orthorhombic TiRu₂P₃ in #62, NSP calculation by r2SCAN+rVV10 -> V/N 14.2 Å^3/atom
orthorhombic Y₂ZrN₂S₂ in #62 by r2SCAN+rVV10 -> V/N 17.7 Å^3/atom
Heusler Rh₂MnSn by DFT-r2SCAN -> bulk modulus K 187 GPa
La3Nb2Ge2 in Cmmm by DFT-r2SCAN -> ρ 6.80 g/cm^3, energy above the convex hull of competing phases 106 meV/atom, cohesive energy 5.18 eV/atom, total density of states (TDOS) at EF 0.65 per eV per atom
rhombohedral CuNbO₃ in #161 by r2SCAN+U -> G-modulus 42 GPa, E 115 GPa
orthorhombic NiMnS₂ in #51 by r2SCAN+rVV10 -> V/N 15.3 Å^3/atom
tetragonal LaCr₂Th₂N₆ in #139, (105) slab by DFT-PBEsol -> work function 4.04 eV
trigonal Co₃Cu₅ in #164 by DFT-r2SCAN -> V/N 11.2 Å^3/atom